Computed values

When F-43m GaSb(110) on I41/amd TiO2(101) is calculated with r2SCAN+rVV10, the ideal work of separation is 0.237 J/m^2, the shortest nearest-neighbour distance across the interface is 1.86 Å and the interfacial dipole energy is -1.07 eV.

When cubic Si(111) covered by trigonal BaMg2P2(0001) is calculated with r2SCAN+rVV10 with HSE06 band edges, the valence-band edge of BaMg2P2 above that of Si is -0.895 eV and the conduction-band edge of BaMg2P2 above that of Si is -0.254 eV.

When antiperovskite Sr3BiN(110) deposited on orthorhombic BaZnF4(010) is calculated with r2SCAN+rVV10, the ideal work of separation is 0.702 J/m^2, the shortest nearest-neighbour distance across the interface is 2.41 Å and the interfacial dipole energy is -0.832 eV.

When rhombohedral TlBiTe2(0001) covered by tetragonal Ba4Sb2O(101) is calculated with r2SCAN+rVV10 with HSE06 band edges, the valence-band edge of Ba4Sb2O above that of TlBiTe2 is 0.293 eV and the conduction-band edge of Ba4Sb2O above that of TlBiTe2 is 1.05 eV.

When orthorhombic PdGe(011) deposited on α-BiTaO4(010) is calculated with r2SCAN+rVV10 with HSE06 band edges (remark: this method failed a lab check: a barrier's change between two metals on one substrate), the Ec − EF at the interface is 1.57 eV and the EF − Ev at the interface is 2.64 eV.

When TaSe2/1L ZrS2 is calculated with r2SCAN+rVV10 with HSE06 band edges (remark: this method failed a lab check: a barrier's change between two contacts, against spectra), the Ec − EF at the interface is 0.544 eV and the EF − Ev at the interface is 1.44 eV.

When Ir(111) on MgF2(100) (rutile structure) is calculated with r2SCAN+rVV10, the film–substrate separation is 2.87 Å.

When Fm-3m Pd(100) on I-42m Cu2ZnGeSe4(001) is calculated with r2SCAN+rVV10 with HSE06 band edges (remark: this method failed a lab check: a barrier's change between two metals on one substrate), the Ec − EF at the interface is 0.174 eV and the EF − Ev at the interface is 0.621 eV.